DFT results

Q: What does HSE06 on r²SCAN geometries give for interstitial Si at the Si core of the Frank partial of vacancy type in SiC (space group No. 186) (4H polytype, Burgers vector 1/4[0001], line along ⟨11-20⟩, fault plane (0001), lowest core structure found, one defect per 12.3 Å of line) (remark: not checked against measurements)?
A: The most stable charge state (at the core, Fermi level at mid-gap) is 1 e, the most stable charge state (in the bulk, Fermi level at mid-gap) is 2 e, the transition level above the bulk valence band (+2/+1, at the core) is 1.28 eV, the transition level above the bulk valence band (+1/-2, at the core) is 1.83 eV, the transition level above the bulk valence band (+3/+2, in the bulk) is 0.87 eV and the transition level above the bulk valence band (+2/0, in the bulk) is 2.17 eV.

Task: estimate the r²SCAN+rVV10 on r²SCAN geometries result for interstitial Na in amorphous CaMgSi₂O₆ (Fermi level at mid-gap) (remark: not checked against measurements; a learned potential made the glass).
Answer: most stable charge state 1 e

Task: estimate the r²SCAN+rVV10 on r²SCAN geometries result for amorphous SiBCN with 8% H and one added Cu atom (Fermi level at mid-gap) (remark: not checked against measurements; the glass is a bond-switching model; no lower charge was tried; the guest binds to a flaw of the glass in some cells).
Answer: most stable charge state -1 e

Task: estimate the DD-PBE0 on r²SCAN geometries result for interstitial Cu in amorphous Y₂O₃ (Fermi level at mid-gap) (remark: not checked against measurements; a learned potential made the glass).
Answer: most stable charge state 1 e

Task: estimate the r²SCAN+rVV10 on r²SCAN geometries result for an extra Y atom in amorphous Al2O3 (Fermi level at mid-gap) (remark: not checked against measurements; a learned potential made the glass).
Answer: most stable charge state 3 e

Task: estimate the r²SCAN+rVV10 on r²SCAN geometries result for an extra Li atom in amorphous GeO2 (Fermi level at mid-gap) (remark: not checked against measurements; a learned potential made the glass).
Answer: most stable charge state 1 e

Task: estimate the DD-PBE0 on r²SCAN geometries result for interstitial Cu in amorphous Sc₂O₃ (Fermi level at mid-gap) (remark: not checked against measurements; a learned potential made the glass).
Answer: most stable charge state 1 e

Task: estimate the r²SCAN+rVV10 on r²SCAN geometries result for interstitial K in amorphous LaAlO₃ (Fermi level at mid-gap) (remark: not checked against measurements; a learned potential made the glass).
Answer: most stable charge state 1 e

Q: What does r²SCAN+rVV10 on r²SCAN geometries give for an interstitial Mg atom in porous organosilicate glass (SiCOH) with two methyls per three Si atoms (Fermi level at mid-gap) (remark: not checked against measurements; the glass is a bond-switching model)?
A: The most stable charge state is 2 e.

Q: What does PBEsol on r²SCAN geometries give for an isolated Zn atom dissolved interstitially in an amorphous Si-rich SiN:H dielectric (H atomic fraction 13%) (Fermi level at mid-gap) (remark: not checked against measurements; the glass is a bond-switching model; no lower charge was tried)?
A: The most stable charge state is 0.00 e.

Q: What does r²SCAN+rVV10 on r²SCAN geometries give for a single Sr impurity atom in fluorosilicate glass (FSG) (SiOF) with 7% F (Fermi level at mid-gap) (remark: not checked against measurements; the glass is a bond-switching model)?
A: The most stable charge state is 2 e.

Task: estimate the DFT (r2SCAN) result for interstitial Na in a-SiOₓ with stoichiometry parameter x = 1.75 (Fermi level at mid-gap) (remark: not checked against measurements; the glass is a bond-switching model).
Answer: most stable charge state 1 e